- AgYMg2 (F-43m), (110) facet, 7.4-Å-thick slab: r2SCAN meta-GGA average DOS within approximately ±0.2 eV of the Fermi level 0.783 states/eV per atom